Calculations on an O atom (in a molecule with no bond to the surface; bonded to C and Hf; O-C 1.39 Å, O-Hf 1.90 Å) of intact adsorbed Hf(OMe)4 on Ru(0001) slab with H adatoms in threefold fcc sites at full monolayer coverage (coverage 0.99 per nm²) with r²SCAN ΔSCF on r²SCAN+rVV10 geometries (remark: not checked against measurements; the hole is probably overscreened in this small cell) yield a core-level O 1s binding-energy shift (relative to O bonded to C and Hf in gaseous Hf(OMe)4, after adding the adsorbate-free surface's work function) of 0.44 eV and a final-state (screening) part of the O 1s shift (relative to O bonded to C and Hf in gaseous Hf(OMe)4, after adding the adsorbate-free surface's work function) of -0.64 eV.

Calculations on an O atom (neighbours Ga at 1.85 Å (which has 4 O), Zn at 2.10 Å (4 O), Zn at 2.11 Å (4 O), In at 2.48 Å (6 O); 1.64 Å from the defect) at an O vacancy (charge +2; the missing O was bonded to 1 In, 1 Ga and 2 Zn; nearest metals Zn at 1.9 Å, Zn at 2.2 Å, Ga at 2.4 Å, In at 2.6 Å and Zn at 3.1 Å) in amorphous In-Ga-Zn-O (In:Ga:Zn = 5:1:6) (1 eV broadening, energy scale calibrated to ZnO's measured peak) with r²SCAN with a full core hole (remark: such values missed their lab check; a learned potential made the glass) yield an oxygen K-edge photoabsorption onset (defined by σ reaching 0.25 Mb) of 531.91 eV, an E_centroid (O K-edge XAS, 528–548 eV) of 538.18 eV, a 1st peak energy in O K-XANES (of 3 peaks) of 533.6 eV, a photon energy of O K-edge absorption peak 2 of 3 of 535.9 eV and an oxygen K-edge NEXAFS peak position (3rd peak out of 3) of 538.7 eV.

Calculations on dissociation of adsorbed Rh(CH2CHCHCH) into Rh* and CH2CHCHCH* on Rh(100) with rev-vdW-DF2 (remark: this method missed its lab check) yield an activation barrier relative to the adsorbed reactant of 0.30 eV.

With r²SCAN+rVV10, we obtain for N_S-doped HfS2 (P-3m1) at 5.56% site fraction, 1.7×10²¹ N/cm³ (bulk layered crystal, periodic array of neutral dopants, at the undoped r2SCAN+rVV10 lattice, site symmetry 3m) (remark: not checked against measurements) an avg. NN bond length at the N atom of 2.039 Å, a shift of N away from its nominal lattice site of 0.67 Å and an average nearest-neighbor distance of the replaced atom in the undoped crystal of 2.539 Å.

With r²SCAN+rVV10, we obtain for one Ar atom in amorphous phase of Ta3N5 (at one cell's bottleneck, in a ring of 5 Ta and 5 N atoms, centred 1.68 Å from the nearest atom of the undisturbed glass, closest contact Ar to N 2.50 Å, at the transition state) (remark: a learned potential made the glass; bonds of the glass change; a lower path may be missing) a guest harm. vib. freq. (highest, glass fixed) of 320 cm-1 and an ω_harm of the guest (2nd highest mode, fixed host) of 300 cm-1.

Calculations on the removal of one surface atom as SiCl4(g) on initially bare Si(111), with adatoms and rest atoms (2×2), after adsorbing 10.4 Cl per nm² (1.53 nm² cell) with rev-vdW-DF2//r²SCAN+rVV10 (remark: not checked against measurements; a rebuilt layer, which a real surface needn't reach; an upper bound) yield a removal energy at the easiest site found, with any ligands taken from the surface of 1.27 eV.

With LAK on r²SCAN geometries, we obtain for an In atom (bonded to 6 O at 2.02 to 2.39 Å) in amorphous In-Ga oxide (In:Ga = 1:2) (defect-free, quenched sample 5) (remark: such values missed their lab check, which had only other elements; a learned potential made the glass; the sign means little, as η is near 1) a QCC C_Q for In-115 of -312 MHz.

Calculations on a defect pair of a C atom occupying a N lattice site and an Al vacancy (CN–VAl) in aluminium nitride (net spin 0 μB at charge +2 and 1 μB at charge +1) with r²SCAN (remark: it has rearranged away from the named sites; the same atoms are lower as another defect; one charge is never the lowest (negative U); an unsure charge correction; such barriers missed their lab check, and real ones can be far lower) yield an electron capture barrier E_b (classical, CCD, initial charge state q = +2) of 1.59 eV, a Marcus electron-capture barrier, q = +2 of 0.63 eV, a classical thermal barrier for hole capture from the 1D configuration-coordinate model, starting charge state +1 of 0.55 eV and a Marcus barrier for hole capture in charge state +1 of 0.25 eV.

With optB86b-vdW on r²SCAN geometries, we obtain for Be on Si's site in MoSi2 in I4/mmm (remark: not checked against measurements; may not be converged with the cell's size) a Be impurity formation energy, referenced to bulk Be and bulk Si of 0.46 eV.

With r²SCAN+rVV10//rev-vdW-DF2, we obtain for the reaction 5 Ti(CH3)2Cp2(g) + 13 SiCl4(g) + 36 H2(g) → Ti5Si3(s) + 10 cyclo[CH(SiH3)CHCHCHCH](g) + 5 C2H4(g) + 52 HCl(g) (remark: this method missed its lab check, putting depositions too far uphill) an electronic reaction energy ΔE_r of 53.03 eV, a Gibbs free energy of reaction at 200 °C and 1 bar partial pressure of each gas of 39.62 eV, a Gibbs free energy of reaction at 300 °C and 1 bar partial pressure of each gas of 36.92 eV and a Gibbs free energy of reaction at 400 °C and 1 bar partial pressure of each gas of 34.28 eV.

With ωB97M-V/SMD//B3LYP-D4, we obtain for the aqueous cleavage of the Cd-S bond of Cd(OH)(H2O)2-SH (a cluster model of CdS) by acid hydrolysis with H3O⁺ (3 further explicit waters, etchant at 1 mol/L, hydrolysis) (remark: this method missed its lab check; the change with temperature is unreliable; the metal has fewer neighbors than in many solids, so may react far more easily than its film; the metal may hold too few waters; ωB97M-V's barriers on metals are below measured ones) a Gibbs free energy of activation ΔG‡ at 80 °C for the greatest climb from the reactants or any previously reached minimum of 53.6 kJ mol⁻¹, a log10 of the pseudo-first-order Eyring rate constant per bond in s⁻¹ at 80 °C and 1 mol/L etchant of 4.9, a Gibbs free energy of activation ΔG‡ at 160 °C for the greatest climb from the reactants or any previously reached minimum of 54.2 kJ mol⁻¹ and a log10 of the pseudo-first-order Eyring rate constant per bond in s⁻¹ at 160 °C and 1 mol/L etchant of 6.4.

With ωB97M-V/SMD//B3LYP-D4, we obtain for Si–Si backbond rupture by NH2O⁻ in an aqueous medium at a Si(111) site modeled as a SiF-Si corner of a Si10 cage with H termination (3 further explicit waters, etchant at 1 mol/L, associative path) (remark: this method missed its lab check) a Gibbs energy ΔG of the post-reactive complex relative to the reactants at infinite separation (25 °C) of -120.0 kJ mol⁻¹.

Calculations on the second intermediate in the aqueous cleavage of the Si-H bond of Si(SiH3)2(OH)-H (a cluster model of silicon) by water (helped by H3PO4) (3 further explicit waters, etchant at 1 mol/L, associative path; at this point: adduct) with B3LYP-D4/C-PCM yield a Si–H_LG distance (LG: leaving group) of 1.578 Å.

Calculations on Mn on Sr's site in cubic SrTiO3 in Pm-3m with HSE (remark: less sure for a partly filled d or f shell; the host's gap is unsure; this method missed its lab check) yield a (2+/+) level relative to the valence band maximum of 1.00 eV, a (2+/+) level's depth below the conduction band minimum of 2.33 eV, a (+/0) level relative to the valence band maximum of 1.83 eV and a (+/0) level's depth below the conduction band minimum of 1.50 eV.

With r²SCAN, we obtain for O interstitial migration in hexagonal AlNTi2 in #194 (at the highest saddle for diffusion in three dimensions, O next to 6 Ti, host N displaced off the lattice sites) a shortest O-Ti interatomic distance of 2.03 Å and an off-center displacement of O from the vacancy at the nearest ideal N site of 0.11 Å.

With GGA-PBEsol, we obtain for a 6-atom Zn cluster on β-Si3N4(10-10) with 4.5 NH2 and 4.5 NH per nm² (lowest form found, unreacted with the surface) (remark: the same calculation in r2SCAN+rVV10 missed its lab check; a lower structure may have been missed) a cluster binding energy per atom vs. separated adatoms on the surface (positive = bound) of 0.49 eV, a detachment energy of one atom to an isolated adatom of 0.55 eV, an E/atom above the bulk metal of 0.98 eV, an energy released per atom on forming the adsorbed cluster from free gas-phase atoms (positive if exothermic) of 0.60 eV, a fragmentation energy into adsorbed clusters of 4 and 2 atoms of 0.81 eV and a fragmentation energy into adsorbed clusters of 3 and 3 atoms of 1.24 eV.

Calculations on Mo dissolved in orthorhombic titanium disilicide in #63 (rich limits set by the pure elements or spontaneous vacancies, ignoring other compounds) with RPBE on r²SCAN geometries (remark: the same calculation in r2SCAN missed its lab check) yield an equilibrium E_a for Ti-vacancy-assisted diffusion from the ground-state site, Ti-rich of 7.56 eV and an equilibrium activation energy for diffusion by the Ti vacancy mechanism, relative to its most stable site (Si-rich limit) of 5.70 eV.

Calculations on Ge/c-TaN(100) (single adatom, clean distorted surface) with rev-vdW-DF2 (remark: the same calculation in r2SCAN+rVV10 missed its lab check on barriers; a soft, vacancy-free slab, unlike the real crystal) yield a hopping diffusion barrier E_hop along the lowest-barrier direction of 0.839 eV.

Calculations on P21/c ZrO2 with 6.25% of the cations replaced by Ge and 6.25% by Sn (stress-free, one quasi-random Zr28Ge2Sn2O64 cell) with r²SCAN+rVV10 yield an average Z*_Born(Ge) of 4.41 e, an average Z*_Born(Zr) of 5.27 e, an average Z*_Born(Sn) of 4.58 e and an average Z*_Born(O) of -2.58 e.

With optB86b-vdW on r²SCAN geometries, we obtain for Co migration by the vacancy mechanism in OsAl in Pm-3m (on Os's site, paired with a vacancy of Os) (remark: the same calculation in r2SCAN missed its lab check; an upper bound) a diffusion activation energy at constant vacancy concentration of 2.78 eV.

Calculations on the reaction H2* + I* → HI* + H* on Si-terminated ZrSi2(021) (axes c < a < b) with RPBE//rev-vdW-DF2 yield an E_a relative to separately adsorbed reactants of 1.37 eV.

Calculations on the second transition state in the aqueous cleavage of the Si-Si bond of SiH2F-SiH3 (a cluster model of silicon) by acid hydrolysis with H3O⁺ (3 further explicit waters, etchant at 1 mol/L, associative path; at this point: Si-Si breaks and 2 H transfers) with B3LYP-D4/C-PCM yield an internuclear distance of the scissile Si–Si bond to the leaving group of 2.887 Å and a magnitude of the imaginary vibrational frequency of 148 cm-1.

Calculations on a kink in the A-type step on the (111) surface of cubic iridium in #225 (unreconstructed, from the vicinal (9 7 13) surface with kinks 6.8 Å apart and terraces 9.1 Å wide) with r²SCAN+rVV10 on rescaled PBEsol geometries (remark: this method missed its lab check; not converged with the slab's thickness or the k-mesh) yield a kink creation energy of 259 meV, an estimated mean separation of thermally excited kinks (25 °C, independent-kink approximation) of 3300 nm, an estimated mean separation of thermally excited kinks (200 °C, independent-kink approximation) of 79 nm and an estimated mean separation of thermally excited kinks (400 °C, independent-kink approximation) of 12 nm.

With ωB97M-V/C-PCM//B3LYP-D4, we obtain for the aqueous cleavage of the Ge-O bond of GeH(GeH3)2-OH (a cluster model of germanium) by acid hydrolysis with H3O⁺ (3 further explicit waters, etchant at 1 mol/L, associative path) (remark: this method missed its lab check; no saddle was found, so a constrained structure stands in for it) a G(TS1) − G(separated reactants) for Ge–O formation at 25 °C of 36.9 kJ mol⁻¹ and a G(TS2) − G(separated reactants) for the Ge–O bond-breaking step at 25 °C of 48.3 kJ mol⁻¹.